{"compound": "amorphous InGaZnO4", "system": "O atom (bonded to 2 Ga and 1 Zn; 3.67 Å from the defect) at interstitial H (charge -1; as a hydroxyl; nearest metals Ga at 2.2 Å, Zn at 2.3 Å, Ga at 2.7 Å, Ga at 2.7 Å and In at 3.0 Å)", "method": "r²SCAN", "remark": "such values missed their lab check; a learned potential made the glass; metals trap two of the electrons, and in HSE06 such forms are almost never as stable as charge +1", "quadrupole coupling C_Q of ¹⁷O [MHz]": 4.25, "field-gradient asymmetry η": 0.62}
{"compound": "bare Ru(0001) slab", "system": "tricarbonyl(1,3-cyclohexadiene)ruthenium adsorbed on a full inhibitor layer of ethanol (bound by EtOH → C2H5O* + ½ H2; 5.7 per nm²), 1.57 nm² cell", "method": "rev-vdW-DF2//r²SCAN+rVV10", "remark": "not checked against measurements; it binds more strongly between the inhibitors", "molecular adsorption energy (negative if bound) [eV]": -0.40}
{"compound": "reaction Mo((CH3)3CN)* → Mo* + (CH3)3CN* on Mo(110) precovered with 10.7 O per nm²", "system": "1.12 nm² cell", "method": "RPBE//rev-vdW-DF2", "remark": "the layer rearranges into a higher form than its reference, and a lower one may exist; the layer has a lower arrangement that the search missed; no saddle, and the path may rise further", "energy of the proposed path's top above the adsorbed reactant [eV]": 0.52}
{"compound": "AlCl3 adsorbed on α-quartz SiO2(0001) with 9.7 F per nm²", "system": "coverage 0.70 per nm², intact", "method": "rev-vdW-DF2//r²SCAN+rVV10", "remark": "not checked against measurements", "adsorption energy (against half a free Al2Cl6 molecule) [eV]": 0.12}
{"compound": "amorphous Si3N4 surface with 4.3 NH2 nm⁻² and 4.3 NH nm⁻²", "system": "pentakis(dimethylamido)tantalum adsorbed, 1.16 nm² cell", "method": "r²SCAN+rVV10", "remark": "not checked against measurements; one patch of a glass that a learned potential made; the slab has a lower form", "molecular adsorption energy (negative if bound) [eV]": -1.04}
{"compound": "amorphous Al2O3 with 7.2 OH/nm²", "system": "SiCl4 adsorbed, 1.11 nm² cell", "method": "HSE06-D3(BJ)//r²SCAN+rVV10", "remark": "not checked against measurements; includes a surface proton's move; one patch of a glass that a learned potential made; the slab has a lower form", "molecular adsorption energy (negative if bound) [eV]": -1.06}
{"compound": "reaction GeH2FCl(g) + e⁻ → GeHFCl(g) + H⁻(g)", "method": "CCSD(T)//ωB97X-D3(BJ)", "remark": "not checked against measurements", "thermochemical threshold energy at 0 K [eV]": 2.83}
{"compound": "Si(100)-(2×1) with one Cl on each dimer atom and adsorbed MoO2Cl2", "system": "coverage 0.85 per nm², intact", "method": "RPA@PBEsol//r²SCAN+rVV10", "remark": "not checked against measurements; at best metastable, as a reacted form is lower in r2SCAN+rVV10", "adsorption energy (negative if bound) [eV]": -0.27}